Computed values

Q: What does r2SCAN give for a F-for-O substitution complexed with a Sc-for-Hf substitution in monoclinic HfO2 [P2_1/c] (lowest formation energy configuration for each q) (remark: the supercell may bias an open shell's anisotropy; not checked against measurements)?
A: The lowest eigenvalue of the elastic dipole tensor in charge state -1, with the Fermi level at the VBM (positive for lattice expansion) is -1.1 eV, the intermediate principal double-force moment of the defect (elastic dipole, positive = expansive), charge -1, Fermi level at the top of the valence band is 0.3 eV and the largest principal elastic dipole component, q = -1, Fermi level referenced to and set at the VBM (positive sign for lattice dilation) is 7.0 eV.

Task: estimate the r2SCAN result for a Ga vacancy defect complexed with a H interstitial in β-Ga2O3 [C2/m] (Ga sublattice position coordinated by 4 O atoms, mean separation 1.84 Å, total spin magnetization 1 μB (charge state -1), 0 μB (charge state -2), metastable state of the -2 defect).
Answer: ΔQ (-1/-2) 2.31 amu^½ Å and largest atomic displacement between the -1 and -2 charge states 0.16 angstrom

Task: estimate the LC-ωPBE-D3(BJ)/SMD//B3LYP-D4 result for the Si–N bond-breaking step in the wet etching of SiCN (modeled by the Si(CH3)(OH)2-NHSiH3 cluster) by aqueous HF with HCl (explicit solvation by 3 extra waters, 1 molar etchant in preassociated form, associative channel) (remark: this method missed its lab check; in ωB97M-V/SMD it lies below a neighboring minimum, so is no barrier from that side).
Answer: relative free energy of TS2 at 25 °C (Si-N cleavage, separated reactants taken as zero) -3.1 kJ mol⁻¹

Q: What does r2SCAN+rVV10 give for an O atom (bonded to H and C) of intact adsorbed HCOOH on bare In0.5Ga0.5As(110) (coverage 0.69 per nm²) (remark: the alloy is an ordered stand-in)?
A: The oxygen–hydrogen bond length is 1.00 angstrom, the oxygen–carbon bond length is 1.30 angstrom and the Δz above the uppermost heavy atom of the adsorbate-free surface is 2.3 angstrom.

Q: What does r2SCAN on HSE06 geometries give for an Al-for-Ti substitution complexed with an Y-for-Ti substitution in anatase (TiO2) (charge -1, spin 1/2, about Cs symmetry, nucleus: Y with 6 O at 2.12 to 2.34 Å, part of the defect, 2.34 Å from the atom with the most spin) (remark: this charge is never the stable one; the isotropic part lacks core polarization)?
A: The isotropic hyperfine constant a of yttrium-89 is 5.40 MHz and the Y-89 axial HFCC b (A∥ = a_iso + 2b) is -0.51 MHz.

Task: estimate the LAK on r2SCAN geometries result for a Ga atom (with a share of the trapped electrons; neighbours O at 1.85, 1.89 and 1.91 Å; nearest metal Ga at 2.60 Å; 1.71 Å from the defect) at an O vacancy (charge 0; the missing O was bonded to 3 Ga; nearest metals Ga at 1.4 Å, Ga at 1.7 Å, Ga at 2.4 Å, Ga at 3.5 Å and In at 3.6 Å) in non-crystalline In–Ga–Zn oxide with [In]:[Ga]:[Zn] = 1:4:1 (remark: such values missed their lab check; a learned potential made the glass).
Answer: ⁷¹Ga quadrupole coupling constant (C_Q) -21.6 MHz and quadrupole asymmetry parameter η 0.32

Task: estimate the DD-PBE0 on HSE06 geometries result for a Ga-for-Si substitution complexed with antisite Si on the C sublattice in 4H-SiC (4H polytype, charge 0, spin 1/2, on the hexagonal site of Si and the quasi-cubic site of C, about Cs symmetry, nucleus: C with 4 Si at 1.87 to 1.89 Å, 3.1 Å from the atom with the most spin).
Answer: A_iso(¹³C) 7.41 MHz, ¹³C anisotropic hyperfine parameter b (A∥ = a + 2b) 2.85 MHz and spin density integrated over the atom's Voronoi cell 0.027 electrons

Task: estimate the r2SCAN result for an extra Ag atom in silicon-rich hydrogenated amorphous silicon nitride (SiN:H) with 13% H (charge +1, mean over cells) (remark: the glass is a bond-switching model).
Answer: N↑ − N↓ at the saddle point of migration 0.0 μB, distance from Ag to its nearest atom at the transition state of migration 2.13 angstrom and strain energy of the glass at the transition state of migration 1.20 eV

Task: estimate the r2SCAN on r2SCAN+rVV10 geometries result for an O atom (bonded to C and Ru; O-C 1.27 Å, O-Ru 2.05 Å) of intact adsorbed Ru(acac)3 on bare Ru(0001) (coverage 0.63 per nm²) (remark: partly dissociated, with a bond stretched by over 18%).
Answer: Q_Bader of O (ground state) -1.11 e

Q: What does harmonic transition-state theory on RPBE//rev-vdW-DF2 give for the reaction Al(CH3)3* → Al(CH3)2* + CH3* on Al-terminated RuAl(100) precovered with 3.1 (Cp) per nm² (A = 1.61 nm²) (remark: the barrier may be far too high, as the path may not begin at the reactant's lowest pose; the reactant is unbound in this method, so this means little)?
A: The log10 of the forward rate constant in s⁻¹ at 200 °C is -18.7, the log10 of the forward rate constant in s⁻¹ at 300 °C is -13.8 and the log10 of the forward rate constant in s⁻¹ at 400 °C is -10.2.

Q: What does r2SCAN+rVV10 give for a Si dangling bond back-bonded to three Si atoms near the Al2O3/Si(001) interface (0.5 Å into the Si from interface 2, the lower (001) face of Si against Al2O3, total charge 0, reaction: Si-H + H′2 → Si-H′ + HH′) (remark: one path at one site in one model; the same calculation in HSE06 missed its lab check)?
A: The barrier for the forward reaction is 2.57 eV, the activation energy of the reverse reaction is 2.46 eV and the reaction energy ΔE_r (E_FS − E_IS) is 0.11 eV.

Task: estimate the LAK on r2SCAN geometries result for an O atom (bonded to 3 In and 1 Zn; 3.82 Å from the defect) at interstitial H (charge +1; as a hydroxyl; nearest metals Zn at 2.5 Å, In at 2.6 Å, In at 2.7 Å, In at 2.9 Å and In at 3.1 Å) in amorphous ternary oxide containing indium and zinc in a mole ratio of 5 to 1 (remark: such values missed their lab check; a learned potential made the glass).
Answer: ¹⁷O quadrupole coupling constant (C_Q) -2.38 MHz

Task: estimate the HSE06 on r2SCAN geometries result for an O atom (bonded to 3 In; 3.39 Å from the defect) at an O vacancy with one H 3.2 Å away (charge -1; as H on metal; the missing O was bonded to 2 In, 1 Ga and 1 Zn; the metals nearest to the vacant site are Ga at 1.5 Å, In at 1.9 Å, In at 2.1 Å, Ga at 3.7 Å and In at 3.8 Å) in non-crystalline In–Ga–Zn oxide with [In]:[Ga]:[Zn] = 4:1:1 (remark: such values missed their lab check; a learned potential made the glass; it may ionize in a larger cell; metals trap two of the electrons, and in HSE06 such forms are almost never as stable as charge +1; includes a lasting rearrangement of the glass).
Answer: ¹⁷O quadrupole coupling constant (C_Q) 5.64 MHz

Task: estimate the HSE06 result for N on O's site next to P on Si's site in ZrSiO4 [I41/amd] (charge +1, spin 1/2, about Cs symmetry, nucleus: O with 1 Si at 1.63 Å and 2 Zr at 2.12 to 2.32 Å, 2.82 Å from the atom with the most spin, mean of 2 alike).
Answer: smallest-magnitude principal value of the ¹⁷O hyperfine tensor -2.96 MHz, intermediate-magnitude principal value of the ¹⁷O hyperfine tensor -3.10 MHz, largest-magnitude principal value of the ¹⁷O hyperfine tensor -15.2 MHz and A_iso^core(¹⁷O) 3.08 MHz

Q: What does LAK on r2SCAN geometries give for an In atom (bonded to 5 O; 3.59 Å from the defect) at an O vacancy holding one H (charge -1; as H on metal; the missing O was bonded to 2 In and 2 Zn; nearest metals Zn at 1.7 Å, In at 1.9 Å, Zn at 2.2 Å, In at 2.4 Å and Zn at 3.3 Å) in non-crystalline In–Ga–Zn oxide with [In]:[Ga]:[Zn] = 3:1:1 (remark: such values missed their lab check, which had only other elements; a learned potential made the glass; it may ionize in a larger cell; metals trap two of the electrons, and in HSE06 such forms are almost never as stable as charge +1)?
A: The ¹¹⁵In NQCC (C_Q) is 138 MHz.

Q: What does HSE06 give for F on O's site next to a vacancy of O in hexagonal La2O3 [P-3m1] (in its lowest form at each charge) (remark: the spin is unsure; the supercell may bias an open shell's anisotropy; not checked against measurements)?
A: The formation energy shift per percent of tensile biaxial (001) strain, q = -3, at E_F = E_V is -281 meV/%, the lowest slope of formation energy vs. tensile strain among defect orientations, uniaxial stress along [100], charge -3, Fermi level at the valence band maximum is -62 meV/% and the upper limit over orientations of the formation energy vs. tensile strain slope, uniaxial stress along [100], charge -3, Fermi energy at the valence band edge is -29 meV/%.

Task: estimate the LAK on r2SCAN geometries result for an O atom (bonded to 1 In, 1 Ga and 2 Zn at 1.83 to 2.21 Å) in non-crystalline In–Ga–Zn oxide with [In]:[Ga]:[Zn] = 3:2:1 (quenched, defect-free, sample ID 8) (remark: such values missed their lab check; a learned potential made the glass).
Answer: ¹⁷O quadrupole coupling constant (C_Q) -3.93 MHz

Q: What does RPBE//rev-vdW-DF2 give for H2O2(ad) → 2 OH(ad) on Rh(111) (CO precoverage: 9.9 nm⁻²) (A = 1.01 nm²) (remark: the clean surface's value is doubtful)?
A: The E_TS(covered) − E_TS(clean), both relative to the gas phase is 0.63 eV.

Q: What does r2SCAN with a full core hole give for an O atom (of a hydroxyl; neighbours Ga at 1.85 Å (which has 4 O), In at 2.35 Å (6 O), In at 2.49 Å (6 O); H at 1.013 Å; 1.01 Å from the defect) at interstitial H (charge +1; as a hydroxyl; nearest metals Ga at 2.4 Å, In at 2.8 Å, Ga at 2.8 Å, In at 3.0 Å and Ga at 3.1 Å) in amorphous In-Ga oxide (In:Ga = 1:2) (1 eV broadening, energy scale calibrated to ZnO's measured peak) (remark: not checked against measurements; a learned potential made the glass)?
A: The O K-edge absorption cross section at the 1st of 5 peaks is 0.84 Mb, the O K-edge XAS peak cross-section (peak 2 of 5) is 0.98 Mb, the absolute height of the 3rd of 5 oxygen K-edge absorption peaks is 1.35 Mb, the O K-edge absorption cross section at the 4th of 5 peaks is 0.53 Mb and the O K-edge absorption cross section at the 5th of 5 peaks is 0.38 Mb.

Task: estimate the HSE06 (relaxed in HSE06) + transition-state theory with r2SCAN prefactors result for vacant O site in amorphous In–Ga–Zn oxide (In:Ga:Zn = 3:1:2) (sample #3, 168 atoms) (remark: a learned potential made the glass; not checked against measurements; corrected for the glass's own relaxation).
Answer: log10 of the Arrhenius prefactor of the diffusivity in cm²/s for charge +2 between 100 and 400 °C -1.3

Task: estimate the binary-encounter-Bethe (BEB) theory on Hartree-Fock orbitals with an ωB97M-V threshold result for gaseous PS2 (name: phosphorus disulfide) (remark: this method missed its lab check; its ionization threshold is unsure).
Answer: maximum of the total ionization cross section σ_ion(E) for electron collisions 10.3 Å²

Q: What does PBEsol give for the band of the C-C stretch of CH bonded to two C (mixed with the C-C stretch of CH bonded to two C and Cu; bend of CH bonded to two C and Cu; one mode per cell) at the reacting site after the step RuCp2 → Ru(C5H5)* + C5H5* on uncovered (111) face of copper (simulation cell of 0.9 nm²) (remark: such values missed their lab check in r2SCAN+rVV10; the product may have lower forms)?
A: The ω_harm is 1321 cm-1.

Task: estimate the RPBE ΔSCF on r2SCAN+rVV10 geometries result for a Co atom (in C2CoNO3; bonded to 2 C and N, and to 2 Ir of the surface) of reacted Co(CO)3(NO) (split into C2CoNO3 (on Ir) and CO (on Ir)) on uncovered (111) face of iridium (adsorption density 0.98 nm⁻²) (remark: its lab check passed, but had no case like this; its calibration, in a metal, may not carry over; other products may be lower; less sure for a transition metal in a compound).
Answer: Co 2p3/2 BE (vs. E_F, one-point calibration to experiment) 778.94 eV

Q: What does B3LYP-D4/C-PCM give for the second intermediate in the aqueous cleavage of the Si-Si bond of Si(SiH3)2F-SiH3 (a cluster model of silicon) by water (helped by NH3) (3 further explicit waters, etchant at 1 mol/L, associative path; at this point: with the bond broken and a new group on the center)?
A: The Si(central)–Si(leaving) bond length is 3.974 angstrom, the Si–O bond distance (new bond) is 1.647 angstrom and the angle between the newly bound group and the leaving group at the reaction center is 74 degrees.